Computed values

[r²SCAN] 4H-SiC, As–F complex (As(Si)–F(i)): transition level ε(0/+2) measured from the VBM = 0.06 eV
[r²SCAN with HSE06 band edges] KPO3 (P21/c), N-on-O substitution (N(O)), at (0.16, 0.04, 0.14) on a 4e lattice site: transition level ε(0/+1) measured from the VBM = 0.42 eV, transition level ε(0/+1) measured down from the CBM = 6.62 eV, transition level ε(-1/0) measured from the VBM = 2.84 eV, transition level ε(-1/0) measured down from the CBM = 4.20 eV
[r²SCAN+rVV10 with HSE06 band edges] Sc2BaTe4 (Pnma), Ba interstitial (Ba(i)) (remark: further charges may be stable): transition level ε(+1/+2) measured from the VBM = 0.95 eV, transition level ε(+1/+2) measured down from the CBM = 0.08 eV, transition level ε(0/+1) measured from the VBM = 1.02 eV, transition level ε(0/+1) measured down from the CBM = 0.02 eV
[HSE] AuNa2Sb (Cmcm), C-on-Sb substitution (C(Sb)) (remark: further charges may be stable): transition level ε(0/+1) measured from the VBM = 0.15 eV, transition level ε(0/+1) measured down from the CBM = 0.51 eV
[PBE0] m-HfO2, Si–vacancy complex (Si(Hf)–V(O)): transition level ε(0/+2) measured from the VBM = 4.40 eV, transition level ε(-1/0) measured from the VBM = 4.93 eV, transition level ε(-2/-1) measured from the VBM = 5.60 eV
[r²SCAN+rVV10 with HSE06 band edges] Ba2YAlSe5 (P-1), Al vacancy (remark: further charges may be stable): transition level ε(-1/+1) measured from the VBM = 0.94 eV, transition level ε(-1/+1) measured down from the CBM = 1.59 eV, transition level ε(-2/-1) measured from the VBM = 1.50 eV, transition level ε(-2/-1) measured down from the CBM = 1.03 eV, transition level ε(-3/-2) measured from the VBM = 1.88 eV, transition level ε(-3/-2) measured down from the CBM = 0.65 eV
[r²SCAN with HSE06 band edges] ferroelectric orthorhombic ZrO2, Ni-on-Zr substitution (Ni(Zr)) (remark: further charges may be stable): transition level ε(+1/+2) measured from the VBM = 1.07 eV, transition level ε(+1/+2) measured down from the CBM = 4.43 eV, transition level ε(0/+1) measured from the VBM = 1.07 eV, transition level ε(0/+1) measured down from the CBM = 4.43 eV, transition level ε(-1/0) measured from the VBM = 1.44 eV, transition level ε(-1/0) measured down from the CBM = 4.05 eV
[PBE0] B4 ZnO, N–vacancy complex (N(O)–V(O)): transition level ε(+1/+2) measured from the VBM = 0.92 eV, transition level ε(-1/+1) measured from the VBM = 2.50 eV
[r²SCAN+rVV10 with HSE06 band edges] AgBaTeF (P4/nmm), vanadium-on-Ag substitution: transition level ε(+1/+2) measured from the VBM = 0.11 eV, transition level ε(+1/+2) measured down from the CBM = 2.41 eV, transition level ε(0/+1) measured from the VBM = 1.40 eV, transition level ε(0/+1) measured down from the CBM = 1.12 eV, transition level ε(-1/0) measured from the VBM = 2.05 eV, transition level ε(-1/0) measured down from the CBM = 0.47 eV
[r²SCAN with HSE06 band edges] cristobalite-type BAsO4 (I-4), Fe on As's site (remark: further charges may be stable): transition level ε(-2/-1) measured from the VBM = 4.53 eV, transition level ε(-2/-1) measured down from the CBM = 2.33 eV, transition level ε(-4/-2) measured from the VBM = 6.25 eV, transition level ε(-4/-2) measured down from the CBM = 0.61 eV
[r²SCAN with HSE06 band edges] LiNaB2N2H10 (P-1), P-on-N substitution (P(N)), 2i site at (0.11, 0.76, 0.14): transition level ε(0/+2) measured from the VBM = 1.55 eV, transition level ε(0/+2) measured down from the CBM = 4.01 eV
[r²SCAN with HSE06 band edges] Ga3ZnON3 (P1), O monovacancy (V(O)), position 1a, x/a = 0.48, y/b = 0.48, z/c = 0.7 (remark: further charges may be stable): transition level ε(0/+2) measured from the VBM = 0.90 eV, transition level ε(0/+2) measured down from the CBM = 1.71 eV
[PBE0] β-Ga2O3 (C2/m), N on O's site next to a vacancy of Ga (remark: N_O–v_Ga(-4) may not be converged; N_O–v_Ga can rearrange into a lower defect): transition level ε(-4/-3) measured from the VBM = 3.96 eV
[r²SCAN with HSE06 band edges] HfCa2O4 (Pbam), vanadium-on-Hf substitution: transition level ε(0/+1) measured from the VBM = 2.18 eV, transition level ε(0/+1) measured down from the CBM = 3.28 eV, transition level ε(-1/0) measured from the VBM = 3.44 eV, transition level ε(-1/0) measured down from the CBM = 2.02 eV, transition level ε(-2/-1) measured from the VBM = 4.72 eV, transition level ε(-2/-1) measured down from the CBM = 0.74 eV
[r²SCAN with HSE06 band edges] 2H-NiBaO3, Y-on-Ba substitution (Y(Ba)) (remark: further charges may be stable): transition level ε(0/+1) measured from the VBM = 2.26 eV, transition level ε(0/+1) measured down from the CBM = 0.99 eV
[HSE] CaB5O8(OH)·H2O (P21/c), O monovacancy (V(O)), at (0.39, 0.67, 0.28) on a 4e lattice site: transition level ε(0/+2) measured from the VBM = 1.82 eV, transition level ε(0/+2) measured down from the CBM = 5.51 eV
[HSE] B8 BaO, N-on-O substitution (N(O)): transition level ε(-1/0) measured from the VBM = 2.12 eV, transition level ε(-1/0) measured down from the CBM = 1.69 eV
[HSE] Si2N2O (Cmc21), B on Si's site next to P on Si's site: transition level ε(0/+1) measured from the VBM = 0.25 eV, transition level ε(0/+1) measured down from the CBM = 6.35 eV, transition level ε(-2/0) measured from the VBM = 5.28 eV, transition level ε(-2/0) measured down from the CBM = 1.32 eV
[HSE] Al2Sr2O5 (Ima2), O monovacancy (V(O)), 8c position, (x, y, z) = (0.01, 0.75, 0.25) (remark: further charges may be stable): transition level ε(+1/+2) measured from the VBM = 3.04 eV, transition level ε(+1/+2) measured down from the CBM = 1.53 eV, transition level ε(0/+1) measured from the VBM = 3.68 eV, transition level ε(0/+1) measured down from the CBM = 0.89 eV
[HSE] Bi2PdRuHf2 (I-42d), H interstitial (H(i)): transition level ε(0/+1) measured from the VBM = 0.55 eV, transition level ε(0/+1) measured down from the CBM = 0.00 eV
[HSE] InAsSe3 (C2/m), Se on the As site (Se(As)) (remark: further charges may be stable): transition level ε(-1/0) measured from the VBM = 0.49 eV, transition level ε(-1/0) measured down from the CBM = 0.38 eV
[HSE] cubic Y2O3 (Ia-3), N on O's site next to Si on Y's site (remark: N_O–Si_Y(+5) has rearranged away from the named sites; N_O–Si_Y(+5) may not be converged): transition level ε(+4/+5) measured from the VBM = 0.60 eV, transition level ε(+4/+5) measured down from the CBM = 5.05 eV
[HSE] Ba5Si2N6 (P212121), Co on Si's site, site 4a at 0.19 0.63 0.81: transition level ε(+1/+2) measured from the VBM = 0.10 eV, transition level ε(+1/+2) measured down from the CBM = 2.37 eV, transition level ε(0/+1) measured from the VBM = 0.88 eV, transition level ε(0/+1) measured down from the CBM = 1.59 eV, transition level ε(-1/0) measured from the VBM = 0.97 eV, transition level ε(-1/0) measured down from the CBM = 1.50 eV
[r²SCAN with HSE06 band edges] Al2GeO4F2 (Pnma), Sm on Al's site (remark: 4f levels left out): transition level ε(0/+1) measured from the VBM = 1.27 eV, transition level ε(0/+1) measured down from the CBM = 5.20 eV, transition level ε(-2/0) measured from the VBM = 6.18 eV, transition level ε(-2/0) measured down from the CBM = 0.29 eV